r2SCAN+rVV10 predicts that Amm2 BaTiO3(100) on Pbca PdS2(001) has an interfacial work of separation of 0.698 J m⁻² and a closest atomic contact across the interface of 2.74 Å. r2SCAN+rVV10 gives a Sc(0001) contact to 1L MoTe₂ an unrelaxed work of adhesion of 1.55 J m⁻², an equilibrium interlayer distance d_eq of 2.57 Å, a contact work function of 3.48 eV and a vacuum level with the sheet relative to that without it of 0.744 eV. r2SCAN+rVV10 with HSE06 band edges predicts that I-43d Th3P4(110) on F-43m InP(110) has a valence-band edge of Th₃P₄ above that of InP of 0.329 eV and a conduction-band edge of Th₃P₄ above that of InP of -0.506 eV. r2SCAN+rVV10 gives Fm-3m Al(110) on Fd-3m MgAl2O4(110) (remark: this method failed a lab check: work of separation) an interfacial work of separation of 1.48 J m⁻². r2SCAN+rVV10 gives Fm-3m Rh(111) on P-3m1 CaCd2Sb2(0001) (remark: this method failed a lab check: work of separation) an interfacial work of separation of 2.20 J m⁻². r2SCAN+rVV10 with HSE06 band edges predicts that the SnS/PtTeSe vdW heterojunction (remark: this method failed a lab check: barrier for holes) has a valence-band edge of PtTeSe above that of SnS of -0.122 eV. r2SCAN+rVV10 gives trigonal CaMg₂Bi₂(0001) on monoclinic As₂Te₃(001) an interfacial work of separation of 0.498 J m⁻², a closest atomic contact across the interface of 2.68 Å and an interface dipole (ID) of -0.520 eV. r2SCAN+rVV10 with HSE06 band edges predicts that Fm-3m NaBr(100) on Fm-3m BaSe(100) has a valence-band edge of NaBr above that of BaSe of -2.22 eV and a conduction-band edge of NaBr above that of BaSe of 0.454 eV. r2SCAN+rVV10 gives I4/mmm In(101) on Fm-3m Al(111), fit 3 an interfacial work of separation of 1.23 J m⁻², a closest atomic contact across the interface of 2.81 Å and a contact potential of -0.199 eV. r2SCAN+rVV10 gives SrGeS₃ [P2₁/c] a ΔH_f of -1.3 eV per atom. r2SCAN with HSE06 band edges predicts that Co₃Hf on an amorphous ZrO₂ substrate (remark: a learned potential made the glass; doubtful) has a hole barrier height of 3.90 eV. r2SCAN predicts that Ba₂HfO₄ [I4/mmm] has an electronic contribution to the dielectric constant from r2SCAN of 4.07. r2SCAN+rVV10 gives P-3m1 SrZn2P2(0001) on Cmcm Ta3N5(023) an interfacial work of separation of 0.683 J m⁻², a closest atomic contact across the interface of 1.72 Å and an interface dipole (ID) of -0.565 eV. r2SCAN+rVV10 predicts that cubic AlP(110) on scheelite-type CaWO₄(001) has an interfacial work of separation of 0.991 J m⁻², a closest atomic contact across the interface of 1.84 Å and an interface dipole (ID) of 0.553 eV. r2SCAN+rVV10 with HSE06 band edges predicts that P63/mmc WSe2(0001) on Fd-3m ZnGa2O4(111) has a valence-band edge of WSe₂ above that of ZnGa₂O₄ of 0.324 eV and a conduction-band edge of WSe₂ above that of ZnGa₂O₄ of -2.68 eV. r2SCAN gives CuMo on an amorphous Al₂O₃ substrate (remark: a learned potential made the glass; this method failed a lab check: effective work function on HfO₂) an effective work function (EWF) of 3.95 eV.